{"formula": "Te3S2O15", "sg": "C2/c", "xc": "r2SCAN+D4", "volume per atom [Å³/atom]": 11.9}